revTPSS predicts that BeCaO₂ (#122) (under biaxial strain of +0.5% in the (001) plane) has a strong-absorption onset (α = 10 μm⁻¹) of 5.713 eV, an optical reflectance for 589 nm light of 10.45 %, a 589 nm refractive index of 1.955, an extinction coefficient at 589 nm of 0.000, a 193 nm refractive index of 2.545 and an extinction coefficient at 193 nm of 0.682.